Simulation summary

Within DFT-r2SCAN, Fr₂KCuF₆ (Fm3̄m) is found to have a Cu–F nearest-neighbor distance of 1.91 angstrom, a K–F nearest-neighbor distance of 2.62 angstrom and a Fr–F nearest-neighbor distance of 3.22 angstrom.
Within r2SCAN+rVV10 shifted to the HSE06 gap, KNa2AuS2 (Pnnm) is found to have an a-axis refractive index at 589 nm of 2.31, a refractive index n along [010] at λ = 589 nm of 2.13 and a refractive index nc at 589 nm of 2.00.
Within r2SCAN+U+rVV10, MoP₅O₁₅ (P2₁/m) is found to have a computed energy gap of 0.4 eV.
PbIn₂UBr₈ (P1̄) was studied in r2SCAN+U, where its mean atoms-in-molecules (AIM) charge on Pb equals 1.22 e, its mean atoms-in-molecules (AIM) charge on In equals 0.76 e, its mean atoms-in-molecules (AIM) charge on U equals 2.24 e and its mean atoms-in-molecules (AIM) charge on Br equals -0.62 e.
Within r2SCAN+U, CsFeCr₂O₈ (P3̄) is found to have an effective mass of holes in the a–b plane of 5.3 m_e and a c-axis hole mass mh,c of 11 m_e.
Within r2SCAN+U, Gd₂MgCoO₆ (R3̄) is found to have a maximum spin moment within an atomic sphere of 6.86 Bohr magnetons.
Within DFT-r2SCAN, Mg₃Pd₂Zn₃ (Cmcm) is found to have a formation energy of -0.4 eV atom⁻¹.
Within DFT-r2SCAN, SrLa2Ni (R3m) is found to have an occupation n_5d per La atom of 2.3, a mean energy of the filled lanthanum 5d states measured from the Fermi level of -1.65 eV, an occupation n_4f per La atom of 0.1, a mean energy of the filled lanthanum 4f states measured from the Fermi level of -1.68 eV, an occupation n_3d per Ni atom of 8.8 and a mean energy of the filled nickel 3d states measured from the Fermi level of -2.50 eV.
FeAl₂ (Fd3̄m) was studied in DFT-r2SCAN, where its ε″ (interband, 3 eV) equals 20 and its ε″ (interband, 5 eV) equals 13.
potassium dihydrogen phosphate (P2₁/c) was studied in DFT-r2SCAN, where its pressure derivative of the band gap equals 165 meV/GPa, its computed volume deformation potential of the band gap aV equals -4.19 eV, its computed dE_g^dir/d ln V equals -4.08 eV and its bulk modulus −V(∂P/∂V) equals 25.4 GPa. Experimentally, KH2PO4 (tetragonal, I-42d) has a bulk modulus of 27 GPa (298 K, Reuss value from single-crystal elastic constants).
Within DFT-r2SCAN, Sc₄RuAl (F4̄3m) is found to have a density of 4.12 g cm⁻³.
Within r2SCAN+rVV10, La₆Ge₂AsS₃ (C2/m) is found to have a modulus of rigidity (G) of 42.3 GPa, a modulus of elasticity of 106 GPa, a Poisson's ratio σ of 0.25, a density of 5.69 g cm⁻³, a bulk modulus −V(∂P/∂V) of 71.1 GPa and an elastic anisotropy index Aᵁ of 0.99.
Within r2SCAN+rVV10, Ra₃SrPo₄ (Cmmm) is found to have an effective mass of electrons along the crystallographic b axis of 0.37 m_e, an electron effective mass along the a axis of 0.41 m_e and an effective mass of electrons along the crystallographic c axis of 0.42 m_e.
Ta₅Mo₂ (C2/m) was studied in DFT-r2SCAN, where its spectral reflectance R(λ) at 450 nm equals 51 %, its spectral reflectance R(λ) at 550 nm equals 52 %, its spectral reflectance R(λ) at 633 nm equals 54 % and its spectral reflectance R(λ) at 650 nm equals 54 %.
Fe₅CuAl₆ (Cmmm) was studied in r2SCAN + SOC, where its m_orb(Cu) for M ∥ b equals 0.003 Bohr magnetons and its orbital moment per Cu atom (M ∥ a) equals 0.003 Bohr magnetons.
Within DFT-r2SCAN, Mg₅Rh₆P (Immm) is found to have a cell volume per atom of 14 Å3/atom.
Ba2In3Al4Sn (P-4m2) was studied in DFT-r2SCAN, where its formation energy equals -0.4 eV atom⁻¹.
Hf₃Ir₂CuAl₃ (P6̄2m) was studied in DFT-r2SCAN, where its occupation n_3p per Al atom equals 2.4 and its mean energy of the filled aluminum 3p states measured from the Fermi level equals -3.50 eV.
Within r2SCAN+rVV10, C10H10F2N6O6 (P21/c) is found to have an occupation n_2p per C atom of 2.1, a normalized first moment of the occupied C 2p projected density of states about the VBM of -6.06 eV, an occupation n_1s per H atom of 0.5, a normalized first moment of the occupied H 1s projected density of states about the VBM of -7.44 eV, an occupation n_2p per O atom of 4.7 and a normalized first moment of the occupied O 2p projected density of states about the VBM of -2.86 eV.
Within DFT-r2SCAN, YCu3S3 (P-31m) is found to have a S-site Vzz of 0.81 ×10²¹ V/m², an asymmetry parameter of the electric field gradient at S of 0.10, a S quadrupolar coupling magnitude of 1.35 MHz and a highest ν_NQR(S) of 0.678 MHz.
CsKCa₂Bi₂ (P4mm) was studied in r2SCAN+rVV10, where its electron effective mass equals 0.21 m_e.
CaRuSn₂ (Cmcm) was studied in DFT-r2SCAN, where its Ru–Sn nearest-neighbor distance equals 2.73 angstrom and its Ca–Ru nearest-neighbor distance equals 3.02 angstrom.
C₁₄H₂₂N₈O₁₂ (P1̄) was studied in r2SCAN+rVV10, where its mh* (4° from b) equals 20 m_e.
BaRhIn (C2/m) was studied in DFT-r2SCAN, where its real part of the relative permittivity at 633 nm equals -2.9 and its optical dielectric constant (imaginary part, 633 nm) equals 15.